First-principles data

Compound, Symmetry, System, Functional, Remark, Result
TiN(001)/amorphous ZrO2/TiN(001) with an excess of 5.2 O atoms nm⁻², -, added O atom (bonded to 5 Ti at 2.00 to 2.31 Å; in the electrode's outer plane) at O on N's site (in the electrode's outer plane) in a stack, r2SCAN meta-GGA, one small model of the interface, Bader charge on O in the ground state -1.34 e
clean Rh(111) surface, -, "O atom (in CO; bonded to C) of the adsorbed product of the step Ni(CO)4 → Ni(CO)3* + CO*, at a coverage of 1.01/nm²", r2SCAN on r2SCAN+rVV10 geometries, the product may have lower forms, "Bader charge on O in the ground state -1.11 e; QTAIM charge of O in the presence of the core hole, including the hole's charge -0.73 e; gain in QTAIM electron population of the adsorbate due to the core hole (exaggerates the charge transfer) 0.91"
clean Ir(111) surface, -, "O atom (bonded to C and Ti, and to Ir of the surface; one of 3 alike) of intact adsorbed Ti(OiPr)4, at a coverage of 0.63/nm²", r2SCAN on r2SCAN+rVV10 geometries, -, "Bader charge on O in the ground state -1.11 e; QTAIM charge of O in the presence of the core hole, including the hole's charge -0.72 e; gain in QTAIM electron population of the adsorbate due to the core hole (exaggerates the charge transfer) 0.59"
4H-SiC, -, "complex of O in an interstitial position and a substitutional Be impurity at the Si site, 4H polytype, charge -2, on the Si site with 4 C at 1.89 to 1.90 Å, atom: O with 1 C at 1.43 Å, 1 Be at 1.53 Å and 1 Si at 1.82 Å, part of the defect", r2SCAN meta-GGA, -, ground-state Bader charge of O -1.41 e
"hydroxylated anatase TiO2(001), with 4.7 terminal OH per nm²", -, "surface O atom (bonded to Ti, and to Ta of the adsorbate; accepting an H bond from O; 0.1 Å above the adsorbate-free surface's top heavy atom) beside the adsorbed product of the step O-H* + Ta(NMe2)5 → O-Ta(NMe2)4* + HNMe2, coverage 0.78 per nm²", r2SCAN on r2SCAN+rVV10 geometries, the real surface's full reconstruction is left out; the product may have lower forms, "Bader charge on O in the ground state -1.17 e; QTAIM charge of O in the presence of the core hole, including the hole's charge -0.74 e"
rhombohedral LaAlO3, R-3c, "Ca on La's site next to Mg on Al's site, charge 0", r2SCAN meta-GGA, -, Bader charge of one O atom 4.3 Å from the defect center -1.58 e; Bader charge of one O atom 5.0 Å from the defect center -1.58 e
fluorinated (-111) surface of monoclinic HfO2 with 18.3 F atoms per nm², -, "surface O atom (bonded to 3 Hf; 4.7 Å below the adsorbate-free surface's top heavy atom; one of 2 alike) beside intact adsorbed AlCl3, at a coverage of 0.76/nm²", r2SCAN on r2SCAN+rVV10 geometries, "the surface is metastable, as it has a lower form; a bond of the surface opens", "Bader charge on O in the ground state -1.28 e; QTAIM charge of O in the presence of the core hole, including the hole's charge -0.78 e"
ordered Hf0.5Zr0.5O2, "Pc, monoclinic", "complex of a substitutional Y impurity at the Zr site and a substitutional Y impurity at the Zr site, polar o-phase, (001) planes stacked Hf/Zr/Hf/Zr, q = 0", r2SCAN meta-GGA, -, average net Bader charge of 2 oxygen atoms at a distance of 3.1 Å from the defect centre -1.35 e; Bader charge of one O atom 3.3 Å from the defect center -1.30 e; Bader charge of one O atom 3.7 Å from the defect center -1.34 e; Bader charge of one O atom 3.9 Å from the defect center -1.35 e; average net Bader charge of 3 oxygen atoms at a distance of 4.0 Å from the defect centre -1.35 e; Bader charge of one O atom 4.2 Å from the defect center -0.72 e
clean Co(0001) surface, -, "O atom (bonded to H and C, and to Co of the surface) of intact adsorbed BuOH, at a coverage of 1.19/nm²", r2SCAN on r2SCAN+rVV10 geometries, -, "Bader charge on O in the ground state -1.20 e; QTAIM charge of O in the presence of the core hole, including the hole's charge -0.94 e; gain in QTAIM electron population of the adsorbate due to the core hole (exaggerates the charge transfer) 0.41"
hydroxylated hexagonal La2O3(0001) (10.0 OH/nm²), -, "surface O atom (bonded to 2 La, and to Ta of the adsorbate; 0.1 Å below the adsorbate-free surface's top heavy atom) beside the adsorbed product of the step O-H* + Ta(NtBu)(NEt2)3 → O-Ta(NtBu)(NEt2)2* + HNEt2, at a coverage of 0.83/nm²", r2SCAN on r2SCAN+rVV10 geometries, "one of several forms of this termination; the surface is metastable, as it has a lower form; the product may have lower forms; a little less sure, as it converged slowly", "QTAIM charge of O in the presence of the core hole, including the hole's charge -0.79 e"
beta-Ga2O3, "C2/m, monoclinic", "complex of a Ga interstitial and a substitutional In impurity at the Ga site, charge state +3, at two Ga sites coordinated by 4 O at 1.84–1.87 Å and 6 O at 1.94–2.07 Å, respectively", r2SCAN meta-GGA, -, Bader charge of one O atom 1.2 Å from the defect center -1.32 e; Bader charge of one Ga atom 1.3 Å from the defect center 1.85 e; Bader charge of one Ga atom 2.1 Å from the defect center 1.95 e; Bader charge of one O atom 2.1 Å from the defect center -1.30 e; Bader charge of one O atom 2.3 Å from the defect center -1.29 e; average net Bader charge of 2 oxygen atoms at a distance of 2.4 Å from the defect centre -1.28 e
bare m-ZrO2(-111) surface, -, "surface O atom (bonded to H and 2 Zr; 0.1 Å above the adsorbate-free surface's top heavy atom) beside reacted EtCOOH (split into C3H5O2 (on Zr) and H (on O)), at a coverage of 0.75/nm²", r2SCAN on r2SCAN+rVV10 geometries, other products may be lower, "Bader charge on O in the ground state -1.32 e; QTAIM charge of O in the presence of the core hole, including the hole's charge -0.80 e"
"hydroxylated α-Al2O3(0001), with 15.3 bridging OH per nm²", -, "O atom (in C3NiO3; bonded to C; one of 3 alike) of the adsorbed product of the step Ni(CO)4 → Ni(CO)3* + CO, coverage 0.73 per nm²", r2SCAN on r2SCAN+rVV10 geometries, "the product may have lower forms; less sure, as electrons probably drifted into a level that the hole pulls down", "QTAIM charge of O in the presence of the core hole, including the hole's charge -0.69 e; gain in QTAIM electron population of the adsorbate due to the core hole (exaggerates the charge transfer) 0.18"
α-cristobalite SiO2(101) with 4.9 single silanols per nm², -, "surface O atom (bonded to Si, and to Sb of the adsorbate; 0.4 Å below the adsorbate-free surface's top heavy atom) beside the adsorbed product of the step O-Sb(NMe2)2* + H2O → O-Sb(NMe2)(OH)* + HNMe2 (earlier: Sb(NMe2)3 binds at O-H and loses NMe2 as HNMe2), coverage 0.61 per nm²", r2SCAN on r2SCAN+rVV10 geometries, "the product may have lower forms; less sure, as electrons probably drifted into a level that the hole pulls down", "QTAIM charge of O in the presence of the core hole, including the hole's charge -0.86 e"
HfSiO4, "I4_1/amd, tetragonal", "complex of H in an interstitial position and a Si-on-Hf antisite, charge +1, atom: O with 1 H at 1.00 Å, 1 Si at 1.66 Å and 1 Hf at 2.38 Å, 1.0 Å from the defect", r2SCAN meta-GGA, -, ground-state Bader charge of O -1.50 e; change in O Bader charge relative to the perfect crystal -0.02 e
a-InGaZnO4 functionalized with OH at 6.9 groups/nm², -, "O atom (in C2H7O3Sn; bonded to C and Sn, and to In of the surface) of the adsorbed product of the step O-Sn(OMe)3* + H2O → O-Sn(OH)(OMe)2* + MeOH (earlier: Sn(OMe)4 monomer binds at O-H and loses OMe as MeOH), at a coverage of 0.86/nm²", r2SCAN on r2SCAN+rVV10 geometries, "one small patch, and a learned potential made the glass; the surface is metastable, as it has a lower form; the product may have lower forms", "Bader charge on O in the ground state -1.21 e; QTAIM charge of O in the presence of the core hole, including the hole's charge -0.72 e; gain in QTAIM electron population of the adsorbate due to the core hole (exaggerates the charge transfer) 0.25"